First-principles data

## intermetallic Fe3NiAl4 (space group P4/mmm)
r²SCAN results
ΔHf: -0.34 eV atom⁻¹

## SrYCuS3 (strontium yttrium copper sulfide) (space group Pnma)
r2SCAN shifted to the HSE06 gap results
refractive index extrapolated to infinite wavelength: 2.40
ion-clamped dielectric constant: 5.78
n at 589 nm: 2.55
zero-frequency electronic birefringence Δn(0): 0.077
birefringence (λ = 589 nm): 0.084
absorption threshold for vertical transitions at α = 1 μm⁻¹: 2.87 eV

## Ba2HfTiS6 (barium hafnium titanium sulfide) (space group R-3m)
r²SCAN results
minimum titanium–sulfur bond distance d_min: 2.40 angstrom
minimum hafnium–sulfur bond distance d_min: 2.47 angstrom
minimum barium–sulfur bond distance d_min: 3.46 angstrom

## KCuHfSeS2 (space group Cmcm)
r2SCAN shifted to the HSE06 gap results
calculated absorption onset energy minus bandgap: 0.06 eV
absorption threshold for vertical transitions at α = 10 μm⁻¹: 2.85 eV
direct-transition absorption coefficient α(589 nm): 1.2 per μm
photovoltaic efficiency limit of a 0.5 μm film from direct optical transitions: 25.5 %

## Rb2CuTe2 (rubidium copper telluride) (space group C2/m)
r2SCAN+rVV10 results
⟨V_Bader⟩(Rb): 29.7 Å³
⟨V_Bader⟩(Cu): 20.3 Å³
⟨V_Bader⟩(Te): 49.4 Å³

## In2SnMoO8 (indium tin molybdenum oxide) (space group Cmmm)
r²SCAN results
hole effective mass along [100]: 1.7 m0
hole effective mass along the c axis: 2.2 m0
hole effective mass along the b axis: 2.2 m0

## Au2Ca2AsP (space group P-6m2)
r²SCAN results
Ca 3d partial density of states at the Fermi level per eV per Ca atom: 0.013
Au 5d partial density of states at the Fermi level per eV per Au atom: 0.011
As 4s partial density of states at the Fermi level per eV per As atom: 0.004
As 4p partial density of states at the Fermi level per eV per As atom: 0.034
P 3p partial density of states at the Fermi level per eV per P atom: 0.032

## Li2ZnGe (lithium zinc germanide) (space group F-43m)
r²SCAN results
bulk modulus: 56 GPa

## BaAg(CO3)2 (space group C2/c)
r²SCAN results
largest sphere-integrated spin magnetisation: 0.38 Bohr magnetons

## Sc2Rh5GaB2 (scandium rhodium gallium boride) (space group P4/mbm)
r²SCAN results
real part of the dielectric function at 633 nm: 5.9
absorptive part ε2 of the complex permittivity for 633 nm light: 20

## Gd2CuSi3 (space group Fmmm)
r²SCAN results
⟨V_Bader⟩(Gd): 17.8 Å³
⟨V_Bader⟩(Cu): 17.1 Å³
⟨V_Bader⟩(Si): 20.5 Å³

## Cu2PdSnSe4 (copper palladium tin selenide) (space group I-42m)
r²SCAN results
CIE L*: 56
CIE a*: 10
CIE 1976 b* coordinate: 3
chroma (C*ab): 11